Calculated properties

TaVC2 (P4/mmm), (110) surface, 10.8 Å film by WC (remark: doubtful: it includes the strain energy of another functional's geometry) -> surface energy per unit area 1.71 J m⁻²
TiHf₂NbC₄ (C2/m), (010) face, t_film = 7.9 Å by DFT-r2SCAN (remark: doubtful: it includes the strain energy of another functional's geometry) -> surface energy per unit area 3.66 J m⁻²
AlSb (F-43m), (110) surface, 13.2 Å film by DFT-r2SCAN -> surface energy per unit area 0.66 J m⁻²
MnCo₃ (P4/mmm), (110) face, t_film = 5.9 Å by PET-OMat-S (machine-learned potential) -> surface energy per unit area 2.27 J m⁻²